Task: estimate the r2SCAN+rVV10 result for a 3-layer stack of InSe in AbbA BccB CaaC stacking (sites lettered from the bottom, anions in capitals, doped by two symmetric gates, carriers at 300 K, atoms held fixed, steps are vacuum above minus below, each extrapolated to the plane midway between the outermost atoms) (remark: this method missed its lab check).
Answer: electrostatic potential step with 3×10¹³ holes per cm² -5.0 mV, electrostatic potential step with 1×10¹³ holes per cm² -2.9 mV, electrostatic potential step with 0.3×10¹³ holes per cm² -1.9 mV, electrostatic potential step with no carriers -1.4 mV, electrostatic potential step with 0.3×10¹³ electrons per cm² -3.7 mV and electrostatic potential step with 1×10¹³ electrons per cm² -7.9 mV

Task: estimate the rev-vdW-DF2 result for AbA-BcB-CaC-AbA stacked 4-layer MoSe₂ (stacking order: bottom → top, anions: uppercase, doping: symmetric dual gate, carrier temperature: 300 K, geometry: fixed, step: top vacuum − bottom vacuum, each extrapolated to midway between the outermost atoms) (remark: the same calculation in r2SCAN+rVV10 missed its lab check).
Answer: electrostatic potential step with 3×10¹³ holes per cm² -57.7 mV, electrostatic potential step with 1×10¹³ holes per cm² -110.8 mV, electrostatic potential step with 0.3×10¹³ holes per cm² -146.3 mV, electrostatic potential step with no carriers -164.9 mV, electrostatic potential step with 0.3×10¹³ electrons per cm² -145.7 mV and electrostatic potential step with 1×10¹³ electrons per cm² -108.0 mV

Task: estimate the DFT (LDA) result for a vertical heterostructure of anti-aligned WSe₂ (bottom, AbA) and MoSe₂ (top, BaB) monolayers (sites lettered from the bottom, anions in capitals, strained to a common lattice, doped by two symmetric gates, carriers at 300 K, atoms held fixed, steps are vacuum above minus below, each extrapolated to the plane midway between the outermost atoms) (remark: the same calculation in r2SCAN+rVV10 missed its lab check).
Answer: electrostatic potential step with 3×10¹³ holes per cm² -67.1 mV, electrostatic potential step with 1×10¹³ holes per cm² -52.0 mV, electrostatic potential step with 0.3×10¹³ holes per cm² -47.0 mV, electrostatic potential step with no carriers -44.8 mV, electrostatic potential step with 0.3×10¹³ electrons per cm² -52.1 mV and electrostatic potential step with 1×10¹³ electrons per cm² -67.8 mV

Task: estimate the r2SCAN+rVV10 result for a 3-layer stack of H-MoTe2 in AbA BcB CaC stacking (sites lettered from the bottom, anions in capitals, doped by two symmetric gates, carriers at 300 K, atoms held fixed, steps are vacuum above minus below, each extrapolated to the plane midway between the outermost atoms) (remark: this method missed its lab check).
Answer: electrostatic potential step with 3×10¹³ holes per cm² -17.1 mV, electrostatic potential step with 1×10¹³ holes per cm² -52.3 mV, electrostatic potential step with 0.3×10¹³ holes per cm² -85.6 mV, electrostatic potential step with no carriers -105.0 mV, electrostatic potential step with 0.3×10¹³ electrons per cm² -87.6 mV and electrostatic potential step with 1×10¹³ electrons per cm² -58.4 mV

Task: estimate the DFT (LDA) result for a 3-layer-thick WS₂ nanosheet in AbA/BcB/CaC registry (stacking order: bottom → top, anions: uppercase, doping: symmetric dual gate, carrier temperature: 300 K, geometry: fixed, step: top vacuum − bottom vacuum, each extrapolated to midway between the outermost atoms) (remark: the same calculation in r2SCAN+rVV10 missed its lab check).
Answer: electrostatic potential step with 3×10¹³ holes per cm² -99.1 mV, electrostatic potential step with 1×10¹³ holes per cm² -137.3 mV, electrostatic potential step with 0.3×10¹³ holes per cm² -152.4 mV, electrostatic potential step with no carriers -159.2 mV, electrostatic potential step with 0.3×10¹³ electrons per cm² -145.8 mV and electrostatic potential step with 1×10¹³ electrons per cm² -118.1 mV

Q: What does rev-vdW-DF2 give for a 3-layer WSe₂ nanosheet with mirror-symmetric AbA–BcB–AbA stacking (stacking order: bottom → top, anions: uppercase, doping: symmetric dual gate, carrier temperature: 300 K, geometry: fixed, step: top vacuum − bottom vacuum, each extrapolated to midway between the outermost atoms) (remark: the same calculation in r2SCAN+rVV10 missed its lab check)?
A: The electrostatic potential step with 3×10¹³ holes per cm² is 0.0 mV, the electrostatic potential step with 1×10¹³ holes per cm² is 0.0 mV, the electrostatic potential step with 0.3×10¹³ holes per cm² is 0.0 mV, the electrostatic potential step with no carriers is 0.0 mV, the electrostatic potential step with 0.3×10¹³ electrons per cm² is 0.0 mV and the electrostatic potential step with 1×10¹³ electrons per cm² is 0.0 mV.